Computed values

Within r2SCAN+rVV10//rev-vdW-DF2, cyclohexa-1,3-diene on the Rh(111) surface (1.57 nm² cell, chd: 1,3-cyclohexadiene) (remark: not checked against measurements; at best metastable in rev-vdW-DF2; a forced packing, past saturation; the slab's lower magnetic state isn't used) is found to have a mean adsorption energy per adsorbate (negative if bound) (4.5 per nm²) of -0.98 eV.
Within DFT-LDA, t-ZrO2 (space group P42/nmc) with uncompensated vacancies on 1.56% of the O sublattice (in its most stable orientation for a coherent match to the (111) plane of the polar polymorph under +2% biaxial strain, Zr32O63 supercell) (remark: the same calculation in r2SCAN+rVV10 missed its lab check; functionals disagree widely) is found to have a mean static permittivity (at fixed strain) of 50.7, a static permittivity normal to the film (at fixed strain, with its fourfold axis at about 55° to the film's normal) of 30.9, a lowest principal static permittivity (at fixed strain) of 19.2, a middle principal static permittivity (at fixed strain) of 41.4 and a highest principal static permittivity (at fixed strain) of 91.5.
gaseous NiCl2(NH3) was studied in PBE0-D3(BJ), where its energy of the broken-symmetry singlet relative to the triplet equals 42.1 kJ/mol.
gaseous V(OMe) (name: methoxovanadium) was studied in ωB97M-V without VV10//ωB97X-D3(BJ) (remark: not checked against measurements), where its mean static electronic polarizability equals 14.5 Å³.
Within B2GP-PLYP-D3(BJ)//ωB97X-D3(BJ), the gas-phase reaction e + HfCl3(NiPr2) → HfCl2(NiPr2)⁺ + Cl + 2e with rearrangement of the fragment ion (remark: not checked against measurements) is found to have a thermochemical threshold energy at 0 K of 11.49 eV.
initially bare cubic TaN(100), after adsorbing 2.6 Cl per nm² (0.77 nm² cell) was studied in r2SCAN+rVV10 (remark: from a provisional projection; the starting surface has a lower form), where its mean ICOHP of the intact back bonds to N before the modification (surface Ta bonded to 1 Cl of the added atoms) equals -4.08 eV and its mean ICOHP of the intact back bonds to N after the modification (surface Ta bonded to 1 Cl of the added atoms) equals -3.66 eV.
A surface O atom (bonded to 2 Si; 2.7 Å below the surface's top heavy atom; one of 14 alike) of amorphous SiO2 surface with F at an areal density of 4.1 atoms/nm² was studied in PBEsol ΔSCF on r2SCAN+rVV10 geometries (remark: its lab check passed, but had no case like this; one small patch, and a learned potential made the glass; the surface is metastable, as it has a lower form), where its core-level O 1s binding energy (from the vacuum level, calibrated to one measured line) equals 538.78 eV and its core-level O 1s binding-energy shift (relative to the substrate's own line) equals 0.01 eV.
Within r2SCAN-D4//ωB97X-D3(BJ), the ligand redistribution HfF4(g) + TiCl4(g) → HfClF3(g) + TiCl3F(g) (remark: not checked against measurements) is found to have a reaction enthalpy at 298 K of -3.5 kJ/mol.
Within PBE0-D3(BJ), the gas-phase reaction Al(C2H5)2Cl → Al(C2H5)(CH2)Cl + CH3 (remark: not checked against measurements) is found to have a reaction enthalpy at 298 K of 340.2 kJ/mol and a reaction entropy at 298 K and 1 bar of 169 J/(mol K).
the gas-phase ion-pair formation e⁻ + SeMe(SiH3) → SeMe⁻ + SiH3⁺ + e⁻ was studied in B2GP-PLYP-D3(BJ)//ωB97X-D3(BJ) (remark: not checked against measurements), where its thermochemical threshold energy at 0 K equals 9.46 eV.
Within DFT (PBEsol), tetragonal (P42/nmc) ZrO2 doped with 12.5 at.% Ti (cation basis) (+2% biaxial strain relative to the polar phase's (111) plane, lowest-energy orientation for this phase, one Zr28Ti4O64 SQS cell) (remark: not checked against measurements; the tetragonal cell is distorted, and is tetragonal only on average) is found to have a shortest edge of the pseudocubic cell of 5.056 Å, a middle edge of the pseudocubic cell of 5.075 Å and a longest edge of the pseudocubic cell of 5.256 Å.
[Ti(H2O)7]⁴⁺(aq) (capped trigonal prismatic, singlet) was studied in B3LYP-D4/C-PCM with 12 explicit outer waters, where its mean bond length from Ti to water equals 2.037 Å, its mean number of hydrogen bonds donated to the outer waters equals 13 and its mean number of hydrogen bonds accepted from the outer waters equals 0.0.